Computed values

- (001) In1 Ni1 O3 surface (space group Pnma, #62), 10.2 Å thick film: DFT (LDA) (remark: doubtful: it includes the strain energy of another functional's geometry) surface energy 1.77 J/m2
- (11-20) Ge1 Ni1 O3 surface (space group R-3, #148), 4.9 Å thick film: hybrid DFT (HSE06) surface energy 1.46 J/m2
- (010) In1 Pd4 Sb3 surface (space group Imm2, #44), 11.2 Å thick film: r2SCAN+rVV10 surface energy 1.34 J/m2
- (001) Ge6 Mg1 Rh4 surface (space group I-42m, #121), 13.6 Å thick film: DFT (r2SCAN) surface energy 1.37 J/m2
- (11-20) Ga4 N1 P3 surface (space group P3m1, #156), 3.7 Å thick film: DFT (r2SCAN) surface energy 0.44 J/m2
- FeIn2S4 (space group I-42m), (101) surface, 14.8 Å film: DFT (LDA) (remark: doubtful: it includes the strain energy of another functional's geometry) surface energy 0.68 J/m2
- Ag2TlAsS4 (space group I222), (100) surface, 10.0 Å film: HISS (remark: doubtful: it includes the strain energy of another functional's geometry) surface energy 0.19 J/m2
- Ti3Ir2NiGa3 (space group P-62m), (10-10) surface, 12.3 Å film: vdW-DF-cx (remark: doubtful: it includes the strain energy of another functional's geometry) surface energy 2.77 J/m2
- (100) In3 Ru1 surface (space group P4₂/mnm, #136), 10.5 Å thick film: DFT (r2SCAN) surface energy 1.53 J/m2
- (10-10) Cr4 Mo2 V3 surface (space group P-3m1, #164), 7.2 Å thick film: hybrid DFT (HSE06) (remark: doubtful: it includes the strain energy of another functional's geometry) surface energy 3.58 J/m2
- (11-20) Cu1 La2 Si2 Zn1 surface (space group P-6m2, #187), 8.3 Å thick film: DFT (r2SCAN) surface energy 1.34 J/m2
- (110) Mn1 Ni1 Sn1 surface (space group F-43m, #216), 4.1 Å thick film: DFT (LDA) (remark: doubtful: it includes the strain energy of another functional's geometry) surface energy 1.56 J/m2